Simulation summary

Ir(100) + 13.6 S/nm² (adsorbed on the bare surface), lateral cell area of 1.18 nm² | r2SCAN+rVV10 (remark: a rebuilt layer, which a real surface needn't reach; from a provisional projection) | mean ICOHP before the modification step for the back bonds to iridium that remain intact, at a lifted surface iridium atom bonded to 4 of the added sulfur atoms -1.69 eV | ICOHP_avg of the unbroken back bonds to Ir following modification (raised surface Ir bearing 4 added S) -1.03 eV